First-principles data

Formula  Symmetry  Case  Functional  Remark  Result
freestanding (-111)-oriented monoclinic ZrO2 (P21/c) thin film with a thickness of 5 cation layers  -  1 NH3(ads) per side per cell, cell area 44 Å²  one-shot HSE06 on r²SCAN+rVV10 orbitals and geometries  not checked against measurements; sensitive to the arrangement of H; the k-mesh can miss a band edge  electron affinity E_vac − E_C (bulk E_C, avg. of both faces) 1.10 eV
Si3N4  -  recoiling N atom, β-Si3N4 structure, on a threefold axis, bonded to 3 Si, 182-atom cell at 0 K, kicked along [-0.01 0.26 -0.26 -1], 64° from pointing at a bonded neighbour, on a line that passes 1.5 Å from the N atom 2.4 Å ahead, one trajectory after a recoil of 17.2 eV  HSE06 on r²SCAN geometries  not checked against measurements  stored defect energy after relaxation 8.41 eV
the aqueous cleavage of the Ge-O bond of GeF3-OGe(OH)3 (a cluster model of GeO2) by HF  -  3 further explicit waters, etchant at 1 mol/L, associative path  ωB97M-V/C-PCM//B3LYP-D4  this method missed its lab check; no saddle was found, so a constrained structure stands in for it; in ωB97M-V/SMD it lies below a neighboring minimum, so is no barrier from that side  relative Gibbs energy of TS1 (Ge-F bond forming and H transfer, 25 °C, separated reactants taken as zero) 19.2 kJ mol⁻¹
amorphous In-Ga-Zn-O (In:Ga:Zn = 4:1:1)  -  O atom (bonded to 3 In and 1 Ga; 3.09 Å from the defect) at an O vacancy holding one H (charge +1; as H on metal; the missing O was bonded to 2 In, 1 Ga and 1 Zn; nearest metals Ga at 2.0 Å, Zn at 2.2 Å, In at 2.4 Å, In at 2.6 Å and In at 2.8 Å)  LAK on r²SCAN geometries  such values missed their lab check; a learned potential made the glass  nuclear quadrupole coupling constant C_Q of ¹⁷O 3.00 MHz
substitutional F at the O site in amorphous InGaZnO4  -  average of 5 sites where the defect anion has 1 Ga and 1 Zn neighbors, Fermi level at the CBM, relative to ½F2 and ½O2  HSE06 hybrid DFT  a learned potential made the glass; not checked against measurements; some sites trap no further electrons  formation energy of the defect in the +1 charge state -0.83 eV
the reaction SiCl3N(C(CH3)(NCH3))(CH3)* → SiCl2N(C(CH3)(NCH3))(CH3)* + Cl* on Ni-terminated δ-Ni2Si(100) (axes b < a < c)  -  -  RPBE//rev-vdW-DF2  not checked against measurements; a lower, chelated state may have been missed  reaction energy with each species adsorbed separately -1.22 eV
clean copper (111) surface  -  reaction C3H7Cl2Si* → C3H7* + Cl2Si* at a full inhibitor layer of trichloro(propyl)silane (bound by Si(nPr)Cl3 → SiC3H7Cl2* + Cl*; 2.0 per nm²), cell footprint 1.48 nm²  transition-state theory on optB88-vdW//r²SCAN+rVV10  r2SCAN+rVV10 missed its lab check on layers' densities and losses; an unconfirmed saddle; the products may lie far above their lowest places; with estimated vibrations  log10(k_−1/s⁻¹) for the reverse step at 250 °C 12.9
adlayer of EtCp on Ni/Si-terminated NiSi(010) (axes b < a < c)  -  1.73 nm² of surface per periodic cell  optB88-vdW//rev-vdW-DF2  not checked against measurements  ΔE_f per adsorbate at 0.6 nm^-2 vs. CH4(g) and H2(g), mean 5.21 eV; ΔE_f per adsorbate at 1.2 nm^-2 vs. CH4(g) and H2(g), mean 5.33 eV; ΔE_f per adsorbate at 1.7 nm^-2 vs. CH4(g) and H2(g), mean 5.40 eV; ΔE_f per adsorbate at 2.3 nm^-2 vs. CH4(g) and H2(g), mean 5.55 eV; ΔE_f per adsorbate at 2.9 nm^-2 vs. CH4(g) and H2(g), mean 5.76 eV; ΔE_f per adsorbate at 3.5 nm^-2 vs. CH4(g) and H2(g), mean 5.91 eV
polar orthorhombic (Pca21) HfO2 with La on 6.25% of the cation sites and Nb on 6.25% of the cation sites  -  stress-free, one quasi-random Hf28La2Nb2O64 cell  r2SCAN meta-GGA  not checked against measurements  bulk modulus (Voigt–Reuss–Hill average) 202 GPa; Hill shear modulus, G_H 106 GPa
amorphous SiO2 with 4.1 OH per nm²  -  reaction [C2H3O2]* + HfCp(NMe2)3 → NMe2* + [C2H3O2]Hf(C5H5)(NMe2)2 (HfCp(NMe2)3 = (cyclopentadienyl)tris(dimethylamido)hafnium) at a full inhibitor layer of acetic acid (bound by AcOH + OH* → C2H3O2* + H2O; 3.4 per nm²), less one molecule per cell,, 1.45 nm² cell, gas at 10 Pa  transition-state theory on optB88-vdW//r²SCAN+rVV10  not checked against measurements; an unconfirmed saddle; one patch of a glass that a learned potential made; the slab has a lower form; with estimated vibrations  log10 of the forward rate constant from the adsorbed state (s⁻¹) at 250 °C -1.9
amorphous Al2O3 with 7.2 OH per nm²  -  reaction [C5H9O2]* + MoCl5 → Cl* + [C5H9O2]MoCl4 at a full inhibitor layer of pivalic acid (bound by tBuCOOH + OH* → C5H9O2* + H2O; 3.6 per nm²), less one molecule per cell,, 1.11 nm² cell  r²SCAN+rVV10  not checked against measurements; from a constrained structure, not a true saddle; one patch of a glass that a learned potential made; the slab has a lower form  ΔE_TS (vs. separated reactants) 0.36 eV; activation energy E_a referenced to the adsorbed state 1.14 eV
the reaction SiH3Br* → SiH2Br* + H* on Mo(110)  -  -  RPBE//rev-vdW-DF2  it probably has a faster way to split; no saddle was found on the path  E_max(proposed path) − E(adsorbed reactant) 0.00 eV; highest energy on the proposed pathway, relative to the vapour-phase reactant -1.83 eV
bixbyite In2O3  Ia-3, #206  O-site P (P(O)), charge state +5, P relaxed off-center, resembling an interstitial–vacancy pair  HSE06 hybrid DFT  -  closest P···O contact distance among O atoms adjacent to P or to its site before relaxation 1.56 Å; P–O distance for the 2nd to 3rd nearest O atoms among the neighbors of P and of its initial site 1.57 Å; closest P···In contact distance among In atoms adjacent to P or to its site before relaxation 2.50 Å; phosphorus–indium separation (2nd closest In atom neighbouring P or its initial position) 3.00 Å; P–In distance for the 3rd nearest In atom among the neighbors of P and of its initial site 3.02 Å; interatomic distance between P and the 4th nearest of the indium atoms neighboring it or its starting position 3.97 Å
amorphous In-Ga-Zn-O (In:Ga:Zn = 3:1:1)  -  O atom (bonded to 2 In and 1 Zn at 1.91 to 2.11 Å), quenched, defect-free, sample ID 1  r²SCAN with semicore states  such values missed their lab check; a learned potential made the glass  nuclear quadrupole coupling constant C_Q of ¹⁷O 4.99 MHz
the gas-phase dissociative electron attachment e⁻ + HfF4(PH3) → HfF4⁻ + PH3  -  -  B2GP-PLYP-D3(BJ)//ωB97X-D3(BJ)  not checked against measurements  0 K thermochemical limit for the reaction 0.10 eV
Mo_6 cluster on a 1T-HfS2 monolayer  -  not reacted with the substrate  rev-vdW-DF2  the same calculation in r2SCAN+rVV10 missed its lab check; rests on an intact structure that is metastable against reacting with the surface; the flat form isn't level  energy of the heaped or upright form less the flat-lying form -1.80 eV
gas-phase dissociative electron attachment e⁻ + Ti(MeCp)F3 → TiF3 + MeCp⁻  -  -  r²SCAN-D4//ωB97X-D3(BJ)  not checked against measurements  0 K thermochemical limit for the reaction 1.76 eV
slab model of the tetragonal HfO2 (101) surface (P42/nmc, free-standing, 5 cation layers)  -  top and bottom surfaces each with 1 additional O bonded as peroxide per 45 Å² in-plane cell, indices in the 3.6 × 3.6 × 5.2 Å basis  r²SCAN+rVV10  not checked against measurements  interlayer relaxation between cation layers 1 and 2 relative to the bulk (numbered from the surface, averaged over both faces) -1.8 %; interlayer relaxation between cation layers 2 and 3 relative to the bulk (numbered from the surface, averaged over both faces) -0.3 %
gaseous ZrO(OH)2⁺  -  doublet, cation of: dihydroxooxozirconium  ωB97X-D3(BJ)  -  energy of zero-point vibrations 0.765 eV; lowest harmonic vibrational frequency 117 cm-1; ω_max (harmonic) 3890 cm-1
amorphous gallium zinc oxide with an atomic Ga:Zn ratio of 5:1  -  O atom (bonded to 3 Ga; 2.40 Å from the defect) at an O vacancy holding two H (charge 0; as two H on metals; the missing O was bonded to 3 Ga; nearest metals Ga at 1.6 Å, Ga at 2.0 Å, Ga at 2.1 Å, Ga at 3.5 Å and Ga at 3.5 Å)  LAK on r²SCAN geometries  such values missed their lab check; a learned potential made the glass  nuclear quadrupole coupling constant C_Q of ¹⁷O 3.37 MHz
N-substituted hexagonal MoSi2(10-11) (one Mo site, 2.4 Å below the Si-terminated surface)  -  relaxed N position: off-site  BEEF-vdW on rescaled rev-vdW-DF2 geometries  the same calculation in rev-vdW-DF2 missed its lab check on pure metals; metastable, as the impurity lies lower away from the site  substitution energy E_sub with NH3 gas minus 3/2 H2 as the N reservoir and solid Mo as the Mo reservoir 3.39 eV; segregation energy ΔE_seg referenced to a like site 4.6 Å beneath the surface (negative values favour this site) -1.29 eV
the reaction Ru(EtCp)(dmpd)* → Ru(CH3C(CH)CHC(CH2)CH3)(EtCp)* + H* on Ru(0001) precovered with 1.3 (EtCp) per nm²  -  1.59 nm² cell, dmpd: 2,4-dimethylpentadienyl  RPBE//rev-vdW-DF2  the barrier may be too high, as the path starts above the reactants' lowest state; the reactant is unbound in this method, so this means little  activation barrier relative to the adsorbed reactant 1.65 eV
Si-Ge bond breaking by NH2O⁻(aq) in SiGe modeled as a SiH2(GeH3)-GeH3 cluster  -  3 additional explicit H₂O, etchant at 1 mol L⁻¹, associative reaction path  r²SCAN-D4/SMD//B3LYP-D4  this method missed its lab check; ωB97M-V's barriers for Ge and SiGe are far above those from measured etch rates  ΔG‡ at 25 °C (maximum rise in G from the reactants or any prior minimum) 57.2 kJ mol⁻¹; log10 of the pseudo-first-order Eyring rate constant per bond in s⁻¹ at 25 °C and 1 mol/L etchant 2.8
gas-phase reaction SeCl(NH2) → SeCl + NH2  -  -  PBE0-D3(BJ)  -  initial-state Se-N bond length for the ligand that is lost 1.783 Å; Wiberg-Mayer bond order to the leaving group (total) 1.09; relaxed force constant of the bond that breaks 337 N/m; net Bader charge on the leaving group in the reactant -0.31 e; unrelaxed electronic dissociation energy 294 kJ mol⁻¹